## hexagonal magnesium diboride
DFT (PBEsol) results
average DOS within approximately ±0.4 eV of the Fermi level: 0.218 states/eV per atom

## VCr3 in P4/mmm, Nb substituting for V, 1 in 8
r2SCAN meta-GGA results
average DOS within approximately ±0.4 eV of the Fermi level: 0.590 states/eV per atom

## HfTiCr4 in F-43m
HISS results
average DOS within approximately ±0.4 eV of the Fermi level: 0.403 states/eV per atom

## MnCu3Te4 in P-43m, Va(Mn)^× defect, 32-atom cell
DFT (PBEsol) results
average DOS within approximately ±0.4 eV of the Fermi level: 0.619 states/eV per atom
spin polarization near the Fermi level: 13.91 %
net magnetic moment of the simulation cell (spin only): 7.508 μB
largest atomic spin magnetic moment: 3.099 μB

## ScHf2Co4Si4 in C2/m, Zr(Hf) defect, 1 in 6
DFT (PBEsol) results
average DOS within approximately ±0.4 eV of the Fermi level: 0.641 states/eV per atom

## Sn2Ge3SiC2 in Pm
r2SCAN meta-GGA results
average DOS within approximately ±0.4 eV of the Fermi level: 0.197 states/eV per atom

## Ti2CoGa3 in P6_3/mmc
r2SCAN meta-GGA results
average DOS within approximately ±0.4 eV of the Fermi level: 0.514 states/eV per atom
spin polarization near the Fermi level: 4.18 %
largest atomic spin magnetic moment: 0.992 μB

## AgCu5P in P4/mmm, neutral Cu vacancy (12-fold site), 28-atom cell
GAM results
average DOS within approximately ±0.4 eV of the Fermi level: 0.344 states/eV per atom

## Ca2Ir4ZnGa3 in P-4m2
r²SCAN-L results
average DOS within approximately ±0.4 eV of the Fermi level: 0.378 states/eV per atom

## RuCoAl2 in Pmm2, neutral Ru vacancy (next to 8 Al), 24-atom cell
r2SCAN meta-GGA results
average DOS within approximately ±0.4 eV of the Fermi level: 0.476 states/eV per atom

## Zr2MoRh in P4/mmm
r2SCAN meta-GGA results
average DOS within approximately ±0.4 eV of the Fermi level: 0.780 states/eV per atom

## Nb3Mn8Si in P3m1, Va(Mn)^× defect (next to 6 Mn), 36-atom cell
optPBE-vdW results
remark: doubtful
average DOS within approximately ±0.4 eV of the Fermi level: 1.321 states/eV per atom
spin polarization near the Fermi level: 11.89 %
net magnetic moment of the simulation cell (spin only): 17.49 μB
largest atomic spin magnetic moment: 2.129 μB